Calculated properties

Ni(CO)4 (g) + 4 O3 (g) = Ni (s) + 4 CO2 (g) + 4 O2 (g)
functional: rev-vdW-DF2
remark: this method missed its lab check, putting depositions too far uphill
ΔE_elec of reaction: -15.18 eV
free energy change of the reaction at 200 °C, 1 bar of each gas: -16.68 eV
free energy change of the reaction at 300 °C, 1 bar of each gas: -17.02 eV
free energy change of the reaction at 400 °C, 1 bar of each gas: -17.35 eV

reaction 1/3 [CuCl]3(g) + 1/2 chd(g) → Cu(s) + 1/2 C6H6(g) + HCl(g), chd: 1,3-cyclohexadiene
functional: RPBE//rev-vdW-DF2
remark: this method missed its lab check, putting depositions too far uphill
ΔE_elec of reaction: -0.14 eV
free energy change of the reaction at 200 °C, 1 bar of each gas: -0.57 eV
free energy change of the reaction at 300 °C, 1 bar of each gas: -0.64 eV
free energy change of the reaction at 400 °C, 1 bar of each gas: -0.71 eV